Crystal, System, Functional, Cu-F separation at the saddle point (bond formed in the reaction) [Å], "Cu-F interatomic distance at the saddle point, shorter of two bonds the reaction breaks [Å]", "Cu–F distance at the saddle point, longer of two bonds broken by the reaction [Å]", "ω_imag at the TS, lower bound on its absolute value [cm^-1]"
Cu(100) + 1.0 F nm⁻² (terrace), "etch step *CuF + *F → CuF2(g) (the Cu is an adatom, and takes F from the terrace), 1.01 nm² cell", r²SCAN+rVV10, 2.38, 2.07, 3.12, 120